Formula; Symmetry; Method; Enthalpy of formation [eV/atom]
Pb4Sr; I4/mmm; PET-MAD-S 1.6 (machine-learned potential); -0.2
Bi2MgNi2Y; P-3m1; r²SCAN; -0.3
As2Cu2PbSr; P-3m1; LDA; -0.4
BaAg2P2; I4/mmm; r²SCAN; -0.5